| crystal | case | method | remark | electron-impact ionization rate coefficient (Maxwellian electrons, kT = 2 eV) [m³/s] | electron-impact ionization rate coefficient (Maxwellian electrons, kT = 3 eV) [m³/s] | electron-impact ionization rate coefficient (Maxwellian electrons, kT = 5 eV) [m³/s] | electron-impact ionization rate coefficient (Maxwellian electrons, kT = 10 eV) [m³/s] |
|---|---|---|---|---|---|---|---|
| gaseous BMeF | name: fluoro(methyl)boron | binary-encounter-Bethe (BEB) theory on Hartree-Fock orbitals with an ωB97M-V threshold | not checked against measurements | 2e-16 | 1.2e-15 | 6.8e-15 | 3.5e-14 |
| gaseous BiPh | name: phenylbismuth | binary-encounter-Bethe (BEB) theory on Hartree-Fock orbitals with an ωB97M-V threshold | not checked against measurements | 1.3e-15 | 7.3e-15 | 3.5e-14 | 1.5e-13 |
| gaseous ZrF2Cl | name: chlorodifluorozirconium | binary-encounter-Bethe (BEB) theory on Hartree-Fock orbitals with an ωB97M-V threshold | not checked against measurements; Hartree-Fock's electronic state may differ from DFT's | 2.6e-16 | 1.7e-15 | 1e-14 | 5.4e-14 |
| gaseous NbO(OMe)2 | name: dimethoxooxoniobium | binary-encounter-Bethe (BEB) theory on Hartree-Fock orbitals with an ωB97M-V threshold | not checked against measurements; Hartree-Fock's electronic state may differ from DFT's | 3.9e-16 | 2.6e-15 | 1.6e-14 | 8.5e-14 |
| gaseous SiF(NMe2) | name: (dimethylamido)fluorosilicon | binary-encounter-Bethe (BEB) theory on Hartree-Fock orbitals with an ωB97M-V threshold | not checked against measurements | 3.1e-16 | 2.3e-15 | 1.4e-14 | 7.3e-14 |
| gaseous HfO(OH)2 | name: dihydroxooxohafnium | binary-encounter-Bethe (BEB) theory on Hartree-Fock orbitals with an ωB97M-V threshold | not checked against measurements; Hartree-Fock's electronic state may differ from DFT's | 2e-16 | 1.7e-15 | 1.1e-14 | 6e-14 |
| gaseous WF3Cl | name: chlorotrifluorotungsten | binary-encounter-Bethe (BEB) theory on Hartree-Fock orbitals with an ωB97M-V threshold | not checked against measurements; Hartree-Fock's electronic state may differ from DFT's; a ground state's spin is unsure | 1.5e-16 | 1.2e-15 | 8.6e-15 | 5.1e-14 |
| gaseous CH | name: methylidyne | binary-encounter-Bethe (BEB) theory on Hartree-Fock orbitals with an ωB97M-V threshold | not checked against measurements | 6.3e-17 | 5.5e-16 | 3.7e-15 | 1.8e-14 |